Simulation summary

Within HSE06, a vanadium substitutional on Si neighboring a Ga substitutional on Si in 4H-SiC (ground-state structure at each charge state q) (remark: not checked against measurements) is found to have a lowest principal elastic dipole moment at charge 0 (positive sign: defect expands the lattice) of 5.4 eV, a second-largest principal component of the elastic dipole tensor for charge state 0 (positive if the defect expands the lattice) of 10.3 eV and an elastic dipole tensor, max. principal value (q = 0, > 0 for expansion) of 10.9 eV.
aqueous-phase [Zr(C₂H₃O₂)(OH)(H₂O)₅]2+ (dodecahedral, singlet, ligand bound by 2 carboxyl O; ligand, in any protonation state: acetate) was studied in ωB97M-V/SMD//B3LYP-D4 with no outer waters, where its Zr IAO atomic charge equals 1.80 e, its IAO-based charge of coordinated acetate equals -0.51 e, its mean net charge per inner-sphere water molecule in the intrinsic atomic orbital basis equals 0.22 e, its hydroxo ligand charge q(OH) from IAO population analysis equals -0.38 e and its most positive IAO partial charge among the hydrogen atoms equals 0.448 e.